First-principles data

When Ni5ZnAl2 [Cmmm, no. 65] is calculated with r2SCAN, the N(E) within ~0.2 eV of E_F is 0.309 states/eV per atom. When Cs2AgRhCl6 [Fm-3m, no. 225] is calculated with HSE06, the theoretical energy gap is 2.13 eV.